* Cd₃Sn₂ZnO₆ (C2): DFT-LDA electron effective mass 1.11 electron masses
* KAg₂PSe₄ (I4̄2m): DFT-LDA (remark: doubtful: the gap is so narrow that the bands may be inverted) electron effective mass 0.14 electron masses